Computed values

Within r2SCANh, Cd$_{2}$MgS$_{3}$ (#164) (-1% biaxial strain in the (0001) plane) is found to have a theoretical smallest direct gap of 2.595 eV.
Within HSE06, Mg$_{2}$SrH$_{6}$ (#123) (at 8 GPa) is found to have a theoretical smallest direct gap of 3.692 eV.
Within DSH, ZrSiC2 (P3m1) (at 2.5 GPa) is found to have a theoretical smallest direct gap of 1.388 eV.
RuOsP$_{4}$ (#10) was studied in GW (G0W0 from HSE06), where its theoretical smallest direct gap equals 1.596 eV.
Within HLE17, Ca$_{2}$BaO$_{3}$ (#71) is found to have a theoretical smallest direct gap of 3.560 eV.
Within LDA, ZnO (zinc monoxide) (#216) (-0.8% biaxial strain in the (110) plane) is found to have a theoretical smallest direct gap of 0.618 eV. As measured, unstrained ZnO (zinc blende, F-43m) has a band gap of 3.27 eV.
Cu3TaSe4 (P-43m) (on the lattice of Cu3AsSe4) was studied in evGW@r2SCAN, where its theoretical smallest direct gap equals 1.317 eV.
Ba$_{2}$FrF$_{5}$ (#139) was studied in HSE06, where its theoretical smallest direct gap equals 7.366 eV.
RbTaF$_{6}$ (rubidium hexafluorotantalate(V)) (#225) (+1% uniaxial strain along [111]) was studied in evGW0@r2SCAN, where its theoretical smallest direct gap equals 11.98 eV.
Within DD-PBE0, rocksalt baria (+4.5% shear strain between [001] and [110]) (remark: doubtful: differences from other cells or methods may come from unequal k-meshes, smearings or other settings) is found to have a theoretical smallest direct gap of 3.927 eV. In experiments on unstrained BaO (NaCl type, Fm-3m), the smallest direct gap is 3.98 eV (single crystal, 2 K, direct gap at X point).
Within HSE06, Ir$_{3}$CoSb$_{4}$Te$_{4}$ (#146) (-1.2% biaxial strain in the (0001) plane) is found to have a theoretical smallest direct gap of 1.368 eV, an energy relative to the unstrained cell of 5.287 meV/atom and a mean in-plane stress, positive in tension of -3.366 GPa.
Al$_{3}$NPAs (#44) (at 2.5 GPa) was studied in HSE06, where its theoretical smallest direct gap equals 1.261 eV.
Within PBEsol+D3(BJ), Mg$_{3}$Te$_{2}$Se (#71) is found to have a theoretical smallest direct gap of 0.504 eV.
Within HSE06+D3(BJ), 2H-tungsten(IV) sulfide (#194) (+1.2% shear strain between [0001] and [11-20]) is found to have a theoretical smallest direct gap of 2.246 eV. When unstrained WS2 (P63/mmc) is measured, the smallest direct gap is 1.98 eV (300 K, A exciton transition energy, exciton binding not added).
NaLuAs2O7 (C2) was studied in optB88-vdW, where its theoretical smallest direct gap equals 3.761 eV.
SrZrSO6 (P312) was studied in GW (G0W0 from PBEsol), where its theoretical smallest direct gap equals 4.344 eV.
Within LDA, HgLaPO (#129) is found to have a theoretical smallest direct gap of 0.222 eV.
Within DD-RSH-CAM, AlGa$_{5}$N$_{6}$ (#156) is found to have a theoretical smallest direct gap of 3.865 eV.
Hg$_{3}$CdTe$_{4}$ (#121) was studied in HSE06, where its theoretical smallest direct gap equals 0.297 eV.
Within HISS, ZnCu$_{2}$GeTe$_{4}$ (#82) is found to have a theoretical smallest direct gap of 1.264 eV.
Within WC, Zn$_{3}$Mg$_{2}$O$_{5}$ (#119) (at 6 GPa) is found to have a theoretical smallest direct gap of 1.393 eV. In experiments on Zn0.6Mg0.4O (alloy, wurtzite, P63mc), the optical gap is 4.35 eV (film, 298 K, direct-gap plot, excitonic edge, barrier layer, optical transmittance).
Within r2SCAN+D3(BJ), gamma-indium(II) selenide (#160) (+3% uniaxial strain along [1-100], other dimensions held) is found to have a theoretical smallest direct gap of 0.587 eV. Measurements on unstrained InSe (rhombohedral, R3m) find a smallest direct gap of 1.35 eV.
Zn$_{2}$Mg$_{2}$SeS$_{3}$ (#5) was studied in LDA, where its theoretical smallest direct gap equals 2.263 eV.
Pt$_{2}$SnS$_{2}$Se$_{4}$ (#12) was studied in LDA, where its theoretical smallest direct gap equals 0.932 eV.
Na$_{6}$OSe$_{2}$ (#164) was studied in HSE06, where its theoretical smallest direct gap equals 2.523 eV, its shear modulus (Hill average) equals 20.24 GPa, its Young's modulus (Hill average) equals 49.95 GPa, its elastic constant C11 equals 57.03 GPa, its elastic constant C12 equals 15.53 GPa and its elastic constant C13 equals 20.83 GPa.
Within B3LYP+SOC, Mg$_{3}$HgSe$_{3}$Te (#156) (+2.4% biaxial strain in the (11-20) plane) is found to have a theoretical smallest direct gap of 1.026 eV, an energy relative to the unstrained cell of 7.318 meV/atom and a mean in-plane stress, positive in tension of 1.653 GPa.
Within HSE06, AlB$_{3}$N$_{4}$ (#215) (-1.5% uniaxial strain along [110]) is found to have a theoretical smallest direct gap of 4.820 eV.
WCdN$_{2}$ (#194) (on the lattice of ZnWN2) was studied in r2SCAN, where its theoretical smallest direct gap equals 1.655 eV.
AlGaInN$_{3}$ (#156) (at 2.5 GPa) was studied in r2SCANh, where its theoretical smallest direct gap equals 1.911 eV.
sphalerite-type cadmium(II) telluride (+0.5% uniaxial strain along [111]) was studied in LDA, where its theoretical smallest direct gap equals 0.388 eV. In the lab, unstrained CdTe (zincblende, F-43m) shows a band gap of 1.56 eV (300 K).
Within TASK, AlMgTlI$_{2}$Br$_{4}$ (#5) is found to have a theoretical smallest direct gap of 4.755 eV.
Ge$_{5}$Si (#119) (+0.8% biaxial strain in the (001) plane) was studied in B3PW91 (remark: doubtful: the k-mesh, or the interpolation on it, may be too coarse), where its theoretical smallest direct gap equals 1.281 eV.